Simulation summary

Q: What does GGA-PBEsol give for Er in P63/mmc?
A: The density ρ is 9.312 g/cm³, the average nearest-neighbour interatomic distance is 3.480 Å, the a is 3.483 Å, the cell parameter along the c axis is 5.679 Å and the mean distance between the erbium site and the 12 closest atoms is 3.481 Å.
As measured, Er (P63/mmc) has a density of 9.05 g/cm³ (hcp) and a = 3.56, c = 5.59 Å (hcp, 298 K).

Task: estimate the GGA-PBE result for 2H-CuInO₂ in #194 (external pressure of 8 GPa).
Answer: density ρ 6.563 g/cm³, average nearest-neighbour interatomic distance 1.910 Å and minimum Cu–neighbor distance d_min 1.825 Å

Task: estimate the GGA-PBEsol result for SiSe₂ in #136.
Answer: density ρ 4.923 g/cm³, average nearest-neighbour interatomic distance 2.415 Å, a 5.909 Å, cell parameter along the c axis 3.594 Å and mean distance between the selenium site and the 3 closest atoms 2.465 Å
As measured, SiSe2 (Ibam) has a density of 3.65 g/cm³.

Task: estimate the GGA-PBEsol result for alpha-Ta.
Answer: density ρ 16.95 g/cm³, average nearest-neighbour interatomic distance 2.845 Å, a 3.285 Å and mean distance between the tantalum site and the 8 closest atoms 2.845 Å
Measurements on it find a density of 16600 kg/m³ (at STP) and a = 3.3 Å (bcc, bulk).

Task: estimate the GGA-PBE result for TiSi₃C₃Sn in #156.
Answer: density ρ 4.216 g/cm³, average nearest-neighbour interatomic distance 2.007 Å, a 3.195 Å, cell parameter along the c axis 12.78 Å and mean distance between the titanium site and the 4 closest atoms 2.670 Å

Q: What does GGA-PBEsol give for CoTi in #221?
A: The density ρ is 7.001 g/cm³, the average nearest-neighbour interatomic distance is 2.543 Å, the a is 2.937 Å and the mean distance between the titanium site and the 8 closest atoms is 2.543 Å.
In the lab, CoTi (Pm-3m) shows a = 2.994 Å (bcc, 298 K).

Q: What does r²SCAN give for Cu₂CoSn in #225?
A: The density ρ is 9.266 g/cm³.

Q: What does GGA-PBE give for MoPdSi in #216?
A: The density ρ is 7.372 g/cm³, the average nearest-neighbour interatomic distance is 2.564 Å, the a is 5.922 Å and the mean distance between the palladium site and the 8 closest atoms is 2.564 Å.

Task: estimate the GGA-PBE result for Cd₃Se₂S in #44.
Answer: density ρ 5.117 g/cm³, average nearest-neighbour interatomic distance 2.610 Å, a 4.320 Å, b lattice parameter 12.97 Å, cell parameter along the c axis 6.110 Å and mean distance between the cadmium site and the 4 closest atoms 2.647 Å

Task: estimate the DFT-LDA result for zinc-blende ZnS ((001) plane strained biaxially by +1%).
Answer: density ρ 4.303 g/cm³, average nearest-neighbour interatomic distance 2.303 Å, shortest S–neighbor distance in the first coordination shell 2.303 Å, maximum first-shell bond length around sulfur 2.303 Å and ε⊥ (normal to the (001) plane) -1.230 %
Experimentally, unstrained ZnS (sphalerite, F-43m) has a density of 4.102 g/cm³ (293 K).

Task: estimate the GGA-PBE result for LuScN₂ in #12.
Answer: density ρ 8.235 g/cm³, average nearest-neighbour interatomic distance 2.287 Å, a 10.88 Å, b lattice parameter 3.282 Å, cell parameter along the c axis 5.687 Å and angle between the a and c axes of the conventional cell 100.0 deg

Task: estimate the GGA-PBE result for SbGaP₂ in #156.
Answer: density ρ 4.046 g/cm³, average nearest-neighbour interatomic distance 2.472 Å, a 3.866 Å, cell parameter along the c axis 16.07 Å and mean distance between the antimony site and the 4 closest atoms 2.826 Å